First-principles data

Crystal	Case	Theory	Remark	Result
clean (0001) surface of ruthenium	reaction HfCp2Me2 → C12H15Hf* + H* (by C-H scission; HfCp2Me2 = bis(cyclopentadienyl)dimethylhafnium) at a full inhibitor layer of aniline (bound by aniline → C6H6N* + ½ H2; 1.9 per nm²), 1.57 nm² surface unit cell, gas-phase pressure of 10 Pa	transition-state theory on r2SCAN+rVV10	not checked against measurements; assumes that the H is carried off; with estimated vibrations	log10(net TOF / s⁻¹) at 150 °C, without competing reactions 4.1; log10(net TOF / s⁻¹) at 250 °C, without competing reactions 3.8; log10(net TOF / s⁻¹) at 350 °C, without competing reactions 2.9
clean (110) surface of molybdenum	reaction [C8H17O3P]H* + MoCl5 → [C8H17O3P]MoCl4* + HCl at a full inhibitor layer of octylphosphonic acid (bound by OctPO3H2 → PC8H18O3* + ½ H2; 5.9 per nm²), less one molecule per cell,, 1.54 nm² surface unit cell, gas-phase pressure of 10 Pa	transition-state theory on r2SCAN+rVV10	not checked against measurements; a higher saddle may lie on the way; each molecule is taken to wait as the bound ion; from a constrained structure, not a true saddle; the adsorbed precursor is ionized, so this holds only at about one per cell; the reference layer relaxed to a lower form; with estimated vibrations	log10(net TOF / s⁻¹) at 250 °C, without competing reactions 0.4; log10(net TOF / s⁻¹) at 400 °C, without competing reactions 1.7; log10(net TOF / s⁻¹) at 550 °C, without competing reactions 1.5
clean (111) surface of copper	reaction 2 PC8H18O3* → PC8H18O2* + PC8H17O3* + HO* at a full inhibitor layer of octylphosphonic acid (bound by OctPO3H2 → PC8H18O3* + ½ H2; 5.4 per nm²), supercell area of 1.48 nm²	transition-state theory on r2SCAN+rVV10	this method missed its lab check on layers' densities and losses; a lower path may exist; faster ways of decomposing weren't searched; other bonds change too; the product can fall back, so it assumes a further step that takes 1 s; the products may lie far above their lowest places; with estimated vibrations	log10(net TOF / s⁻¹) at 150 °C, without competing reactions -23.4; log10(net TOF / s⁻¹) at 250 °C, without competing reactions -18.9; log10(net TOF / s⁻¹) at 350 °C, without competing reactions -15.9; log10(net TOF / s⁻¹) at 450 °C, without competing reactions -13.7
amorphous SiO2 with 4.1 OH per nm²	reaction O-H* + AlHMe2 → O-AlHMe* + CH4 (AlHMe2 = hydridodimethylaluminium) at a full inhibitor layer of (dimethylamino)trimethylsilane (bound by SiMe3(NMe2) + H* → SiC3H9* + C2H7N; 2.8 per nm²), 1.45 nm² cell, gas at 10 Pa	transition-state theory on r2SCAN+rVV10	not checked against measurements; one patch of a glass that a learned potential made; the slab has a lower form; with estimated vibrations	log10(net TOF / s⁻¹) at 150 °C, without competing reactions -2.7; log10(net TOF / s⁻¹) at 250 °C, without competing reactions -2.6; log10(net TOF / s⁻¹) at 350 °C, without competing reactions -2.5
amorphous HfO2 film surface with an areal OH density of 6.7/nm²	reaction O-H* + Y(MeCp)3 → O-Y(MeCp)2* + MeCpH (Y(MeCp)3 = tris(methylcyclopentadienyl)yttrium) at a full inhibitor layer of butanethiol (bound by BuSH + OH* → C4H9S* + H2O; 3.3 per nm²), less one molecule per cell,, 1.19 nm² surface unit cell, gas-phase pressure of 10 Pa	transition-state theory on r2SCAN+rVV10	not checked against measurements; an unconfirmed saddle; one patch of a glass that a learned potential made; the separated products may be too high; with estimated vibrations	log10(net TOF / s⁻¹) at 150 °C, without competing reactions 3.0; log10(net TOF / s⁻¹) at 250 °C, without competing reactions 3.0; log10(net TOF / s⁻¹) at 350 °C, without competing reactions 2.2
clean TiN(100)	reaction Mo(MeCp)(CO)2(NO) → O* + C8H7MoNO2* (Mo(MeCp)(CO)2(NO) = dicarbonyl(methylcyclopentadienyl)(nitrosyl)molybdenum) at a full inhibitor layer of bis(dimethylamino)dimethylsilane (bound by SiMe2(NMe2)2 → SiC4H12N* + C2H6N*; 1.1 per nm²), 1.78 nm² surface unit cell, gas-phase pressure of 10 Pa	transition-state theory on optB88-vdW//r2SCAN+rVV10	not checked against measurements; from a constrained structure, not a true saddle; its electronic state is in doubt; the rate leaves out the wait in a deeper state, so may be far too fast; the top may be a constrained point on the way into the layer; the top may be too high; with estimated vibrations	log10(net TOF / s⁻¹) at 150 °C, without competing reactions -0.3; log10(net TOF / s⁻¹) at 250 °C, without competing reactions -0.4; log10(net TOF / s⁻¹) at 350 °C, without competing reactions -0.8
a-Si3N4 with 4.3 NH2/nm² and 4.3 NH/nm²	reaction N-H* + MoCp2H2 → N-MoH2(C5H5)* + CpH (MoCp2H2 = bis(cyclopentadienyl)dihydridomolybdenum) at a full inhibitor layer of acetic acid (bound by AcOH + NH2* → C2H3O2* + NH3; 4.3 per nm²), less one molecule per cell,, 1.16 nm² surface unit cell, gas-phase pressure of 10 Pa	transition-state theory on HSE06-D3(BJ)//r2SCAN+rVV10	not checked against measurements; its edge-sharing tetrahedra may be unusually reactive; one patch of a glass that a learned potential made; the slab has a lower form; with estimated vibrations	log10(net TOF / s⁻¹) at 150 °C, without competing reactions -34.7; log10(net TOF / s⁻¹) at 250 °C, without competing reactions -28.4; log10(net TOF / s⁻¹) at 350 °C, without competing reactions -24.1
2×1-reconstructed Ge(100) with both atoms of each dimer terminated by one H apiece	reaction Ge-H* + PH2(tBu) → Ge-tBu* + PH3 (PH2(tBu) = (tert-butyl)phosphine), 1.28 nm² surface unit cell, gas-phase pressure of 10 Pa	transition-state theory on ωB97M-V//r2SCAN+rVV10	r2SCAN+rVV10 missed its lab check on sticking probabilities; from a constrained structure, not a true saddle; with estimated vibrations	log10(net TOF / s⁻¹) at 150 °C, without competing reactions -26.4; log10(net TOF / s⁻¹) at 250 °C, without competing reactions -21.4; log10(net TOF / s⁻¹) at 350 °C, without competing reactions -18.0; log10(net TOF / s⁻¹) at 450 °C, without competing reactions -15.5